Computed values

Compound & Space group & Case & Functional & Remark & Result \\
\hline
V_Si near the interface of HfO2/SiO2 on Si(110) & - & 4.4 Å into the Si from interface 1, the upper (110) face of Si against SiO2, at a site bonded to 4 Si & hybrid DFT (HSE06) & one site in one model; a nearby site is lower; a lower state of another sort isn't counted; this method missed its lab check & vertical level above valence band of Si (charge -1 to -2) 1.22 eV; relaxation energy after the vertical transition (charge -1 to -2) 0.31 eV; vertical level above valence band of Si (charge -2 to -1) 0.64 eV; relaxation energy after the vertical transition (charge -2 to -1) 0.27 eV; mass-weighted displacement ΔQ between the charge states (-1/-2) 2.6 amu^½ Å \\
monoclinic HfO2 & P21/c & W on Hf's site next to a vacancy of O, on the O site with 3 Hf neighbours at a mean 2.08 Å, net spin 2 μB at charge 0 and 3 μB at charge -1, in a metastable form at charge 0 & HSE06 + one-dimensional multiphonon theory & such values missed their lab check badly, and real capture can be far faster & direct multiphonon capture cross-section at 300 K (electron capture at charge 0) 6.2e-15 cm²; direct multiphonon capture cross-section at 150 K (electron capture at charge 0) 7.2e-15 cm²; direct multiphonon capture cross-section at 450 K (electron capture at charge 0) 5.9e-15 cm²; direct multiphonon capture coefficient at 300 K (electron capture at charge 0) 5.8e-08 cm³/s; activation energy of the capture cross-section near 300 K (electron capture at charge 0) 0.00 eV \\
amorphous In-Ga oxide (In:Ga = 2:1) & - & O atom (bonded to 3 In and 1 Ga; 2.90 Å from the defect) at an O vacancy holding two H (charge 0; as two H on metals; the missing O was bonded to 1 In and 2 Ga; nearest metals Ga at 2.0 Å, Ga at 2.1 Å, In at 2.4 Å, In at 2.9 Å and Ga at 3.6 Å) & DFT (r2SCAN) & not checked against measurements; a learned potential made the glass; with the core hole its sign may differ & initial-state O 1s binding-energy shift (relative to its element's mean in the defect-free film) 0.62 eV; initial-state O 1s binding-energy shift (relative to the same atom without the defect) 0.01 eV \\
a-SiO2 with a low mass density & - & reaction Si-O + HCl → Si-Cl + H-O of one molecule with one Si-O bond, at one 1.63 Å bond picked as typical, with the attacked Si bonded to 4 O, and the leaving O to 2 Si at an angle of 127° to the bond, at the transition state & r2SCAN+rVV10 & the glass is a bond-switching model & Bader charge of the attacked Si 3.18 e; Bader charge of the leaving O -1.50 e; Bader charge of the molecule's Cl -0.73 e; Bader charge of the transferred H 0.67 e \\
monoclinic ZrO2 & P21/c & La on Zr's site next to a vacancy of O, charge 0, spin 1/2, on the O site with 3 Zr at a mean 2.09 Å, about C1 symmetry, nucleus: O with 4 Zr at 2.09 to 2.28 Å, 2.09 Å from the atom with the most spin & hybrid DFT (HSE06) & - & principal ¹⁷O hyperfine value (smallest in size) -5.10 MHz; principal ¹⁷O hyperfine value (middle in size) -5.22 MHz; principal ¹⁷O hyperfine value (largest in size) -9.61 MHz; core-polarization part of the isotropic ¹⁷O hyperfine coupling 0.89 MHz \\
ScAl7N8 & Cm & Mn_Al defect, an ordered alloy, on the 2a site with 4 N neighbours at a mean 1.91 Å & hybrid DFT (HSE06) & this method missed its lab check on levels & emission width at 300 K (electron capture at charge 0) 0.66 eV \\
non-crystalline InGaZnO4 & - & reaction In-O + H2 → In-H + H-O of one molecule with one In-O bond, at one 2.2 Å bond picked for a low transition state, with the attacked In bonded to 5 O, and the leaving O to 2 Zn and 2 In at angles of 103°, 104° and 105° to the bond & rev-vdW-DF2 on r2SCAN+rVV10 geometries & barely checked against measurements; a learned potential made the glass; other bonds change too; probably about 0.2 eV too low, to judge by coupled cluster on molecules; the search is unsure in glasses with a metal; reducing the cations instead may be far more favourable; includes a lasting rearrangement of the glass & transition-state energy (relative to the free gas and the empty glass) 1.04 eV \\
c-Si & - & Se_Si-Sn_Si pair, net spin 1 μB at charge +1 and 0 μB at charge 0 & DD-r2SCAN & - & transition level above valence band (+1/0) 0.91 eV; transition level below conduction band (+1/0) 0.24 eV \\
the aqueous cleavage of the Ga-O bond of Ga(OH)2(H2O)-OGa(OH)2(H2O) (a cluster model of Ga2O3) by HCl & - & 3 further explicit waters, etchant at 1 mol/L, its parts already together, a path on which the metal first binds the new group & ωB97M-V/C-PCM//B3LYP-D4 & this method missed its lab check; includes the metal's uptake of water; the metal may hold too few waters; forms with a further bridge, which can be much lower, were left out & Gibbs energy of the reactant complex relative to the separated reactants (25 °C) -61.3 kJ/mol; Gibbs energy of the first transition state relative to the separated reactants (Ga-Cl forms and H transfer, 25 °C) -52.8 kJ/mol; Gibbs energy of the product complex relative to the separated reactants (25 °C) -52.9 kJ/mol \\
reaction CO* → C* + O* on Al-terminated D023-ZrAl3(110) & - & - & harmonic transition-state theory on optB88-vdW//rev-vdW-DF2 & the same calculation in rev-vdW-DF2 missed its lab check on barriers; no saddle was found on the path & log10 of the forward rate constant in s⁻¹ (200 °C) 9.1; log10 of the forward rate constant in s⁻¹ (300 °C) 9.6; log10 of the forward rate constant in s⁻¹ (400 °C) 10.0; log10 of the backward rate constant in s⁻¹ (300 °C, per site at unit coverages) -4.9; log10 of the reaction probability per collision from the gas (300 °C) 0.0 \\
rhombohedral perovskite LaAlO3 & - & Cu_Al defect, net spin 2 μB at charge 0 and 1 μB at charge -1 & DD-r2SCAN & such values missed their lab check & emission width at 0 K (electron capture at charge 0) 0.58 eV; emission width at 0 K (hole capture at charge -1) 0.54 eV \\
wurtzite AlN & P63mc & O_N-Zr_Al pair, charge -1, spin 1/2, about Cs symmetry, nucleus: N with 4 Al at 1.89 to 1.92 Å, 3.51 Å from the atom with the most spin, mean of 2 alike & PBEsol on HSE06 geometries & - & isotropic ¹⁴N hyperfine coupling a 8.59 MHz; axial ¹⁴N hyperfine coupling b (A∥ = a + 2b) 0.65 MHz; quadrupole coupling eQVzz/h of ¹⁴N 0.24 MHz; net spin on the atom (in its Voronoi cell) 0.024 electrons \\
gaseous Cu(acac)(CO) & - & name: (acetylacetonato)(carbonyl)copper & binary-encounter-Bethe (BEB) theory on G0W0 levels//ωB97X-D3(BJ) & not checked against measurements & peak total electron-impact ionization cross section 22.2 Å²; electron energy at the peak of the ionization cross section 90 eV \\
TiN & Fm-3m & vacancy-assisted Be migration, on N's site, paired with a vacancy of N, rich limits set by the pure elements or spontaneous vacancies, ignoring other compounds & RPBE on r2SCAN geometries & the same calculation in r2SCAN missed its lab check; diffusion in real samples may be far faster & activation energy of diffusion with equilibrium vacancies (Ti-rich) 1.98 eV; activation energy of diffusion with equilibrium vacancies (N-rich) 3.74 eV \\
transition state of the gas-phase ligand exchange WH2Cp2 + SiCl4 → WHCp2Cl + SiHCl3 & - & singlet path & ωB97X-D3(BJ) & - & W-H distance (breaking bond) 2.20 Å; W-H Mayer bond order (breaking bond) 0.25; Si-Cl distance (breaking bond) 2.35 Å; Si-Cl Mayer bond order (breaking bond) 0.66; W-Cl distance (forming bond) 3.04 Å; W-Cl Mayer bond order (forming bond) 0.40 \\
amorphous Y2O3 & - & reaction Y-O + NH3 → Y-NH2 + H-O of one molecule with one Y-O bond, at one 2.12 Å bond picked for a low transition state, with the attacked Y bonded to 5 O, and the leaving O to 4 Y at angles of 96°, 98° and 160° to the bond & r2SCAN on r2SCAN+rVV10 geometries & not checked against measurements; a learned potential made the glass; other bonds change too; the search is unsure in glasses with a metal & energy of the molecule beside the bond before it reacts (relative to the free gas and the empty glass) 0.04 eV \\
β-Si3N4(0001) with 6.0 NH2/nm² and 6.0 NH/nm² & - & band of the Mo-N stretch of N bonded to Mo and Si (mixed with the Si-N stretch of N bonded to Mo and Si; twist of NH2 bonded to two Si; one mode per cell) at the reacting site after the step N-H* + MoF6 → N-MoF5* + HF, 1.5 nm² cell & rev-vdW-DF2 & not checked against measurements; other bonds also changed, which the equation doesn't show; the product may have lower forms & infrared intensity (per cell, field normal to the surface) 210 km/mol \\
SiBrI3 adspecies on the Si termination of Mo5Si3(110) & - & - & r2SCAN+rVV10//rev-vdW-DF2 & the same calculation in rev-vdW-DF2 missed its lab check on binding energies & harmonic free energy of adsorption at 10 Pa (200 °C) -1.13 eV; harmonic free energy of adsorption at 10 Pa (300 °C) -0.85 eV; harmonic free energy of adsorption at 10 Pa (400 °C) -0.57 eV \\
amorphous In-Ga-Zn-O (In:Ga:Zn = 2:1:3) & - & O atom (bonded to 1 In and 3 Zn; to 1 In and 2 Zn without the defect; 2.99 Å from the defect) at an O vacancy holding two H (charge +2; as one H on metal and a hydroxyl; the missing O was bonded to 1 Ga and 3 Zn; nearest metals Zn at 1.9 Å, Zn at 2.0 Å, Zn at 2.3 Å, Ga at 3.1 Å and Zn at 3.4 Å) & HSE06 on r2SCAN geometries & such values missed their lab check; a learned potential made the glass & quadrupole coupling C_Q of ¹⁷O 3.82 MHz \\
orthorhombic Sb2Se3 & Pnma & vanadium replacing Sb, on the 4c site with 5 Se neighbours at a mean 2.84 Å & r2SCAN+rVV10 with HSE06 band edges & less sure for a partly filled d or f shell; a charge may not be stable; this method missed its lab check & transition level above valence band (+2/+1) 0.28 eV; transition level below conduction band (+2/+1) 1.13 eV \\
the reaction CH3OH* → CH3* + OH* on Ir(111) precovered with 3.9 CO per nm² & - & 1.03 nm² cell & r2SCAN+rVV10//rev-vdW-DF2 & the same calculation in rev-vdW-DF2 missed its lab check on clean surfaces' barriers & activation barrier from the adsorbed reactant 2.10 eV; reverse activation barrier from the separately adsorbed products 2.09 eV; energy of the transition state relative to the gas-phase reactant 1.29 eV; energy of the transition state less that on the clean surface, both relative to the gas -0.12 eV \\
TiCl4 + CH3SH → Ti(CH3S)Cl3 + HCl (gas-phase protonolysis) & - & - & r2SCAN-D4//ωB97X-D3(BJ) & the same calculation in ωB97M-V missed its lab check on transition metals' reaction enthalpies & reaction enthalpy at 298 K 43.6 kJ/mol \\
H2O* → OH* + H* on Ru(0001) precovered with 2.9 CH2CHCH2/nm² & - & 1.02 nm² cell & harmonic transition-state theory on optB88-vdW//rev-vdW-DF2 & the same calculation in rev-vdW-DF2 missed its lab check on clean surfaces' barriers & log10 of the forward rate constant in s⁻¹ (200 °C) 7.5; log10 of the forward rate constant in s⁻¹ (300 °C) 8.4; log10 of the forward rate constant in s⁻¹ (400 °C) 9.0; log10 of the backward rate constant in s⁻¹ (300 °C, per site at unit coverages) 3.9 \\
interstitial hydrogen in amorphous indium gallium oxide (In:Ga = 1:1) & - & 180-atom sample no. 7 & r2SCAN + transition-state theory & a learned potential made the glass; the activation energy is too high, to judge by measurements & log10 of the defect's diffusivity in cm²/s (charge +1, at 100 °C) -21.7; log10 of the defect's diffusivity in cm²/s (charge +1, at 200 °C) -17.3; log10 of the defect's diffusivity in cm²/s (charge +1, at 300 °C) -14.4 \\